DFT results

Task: estimate the the free ion's multiplets result for orthorhombic EuScO3.
Answer: effective magnetic moment of the free f ion at 300 K 3.1 Bohr magnetons

Q: What does the free ion's multiplets give for orthorhombic Sm3Tl5 (space group Cmcm)?
A: The effective magnetic moment of the free f ion at 300 K is 1.6 Bohr magnetons.

Task: estimate the the free ion's multiplets result for cubic YbHO (space group F-43m).
Answer: effective magnetic moment of the free f ion at 300 K 4.5 Bohr magnetons

Q: What does the free ion's multiplets give for orthorhombic U2Ni3Si6 (space group Cmmm)?
A: The effective magnetic moment of the free f ion at 300 K is 3.7 Bohr magnetons.

Q: What does the free ion's multiplets give for tetragonal SmBiPo (space group P4/nmm)?
A: The effective magnetic moment of the free f ion at 300 K is 1.6 Bohr magnetons.

Q: What does the free ion's multiplets give for rhombohedral Yb2O3 (ytterbium oxide) (space group R-3c)?
A: The effective magnetic moment of the free f ion at 300 K is 4.5 Bohr magnetons.

Task: estimate the the free ion's multiplets result for LiSmSe2 (space group R-3m).
Answer: effective magnetic moment of the free f ion at 300 K 1.6 Bohr magnetons

Q: What does the free ion's multiplets give for cubic Sm3AgC (space group Pm-3m)?
A: The effective magnetic moment of the free f ion at 300 K is 1.6 Bohr magnetons.

Q: What does the free ion's multiplets give for TmAg4Zn (space group Cmc21)?
A: The effective magnetic moment of the free f ion at 300 K is 7.6 Bohr magnetons.

Task: estimate the the free ion's multiplets result for rhombohedral Laves phase Sm2Rh3Ga.
Answer: effective magnetic moment of the free f ion at 300 K 1.6 Bohr magnetons

Q: What does the free ion's multiplets give for double perovskite Sr2YbSbO6?
A: The effective magnetic moment of the free f ion at 300 K is 4.5 Bohr magnetons.

Task: estimate the the free ion's multiplets result for monoclinic Eu2Ge2O7 (space group C2/m).
Answer: effective magnetic moment of the free f ion at 300 K 3.1 Bohr magnetons